crystal; space group; system; functional; remark; result; experiment
zinc fluoride; #166; no spin; r2SCAN+rVV10; -; E_form -2.5 eV atom⁻¹; ZnF2 (P42/mnm): formation enthalpy -764.4 kJ/mol (298 K, fluorine bomb calorimetry)
Li3Co2SbO6; C2/m; -; r2SCAN+U; the magnetic order is undecided; "maximum local magnetic moment 2.61 Bohr magnetons; saturation magnetization 0.00 T; E(lowest non-FM order) − E(FM) 0.0 meV per magnetic atom"; -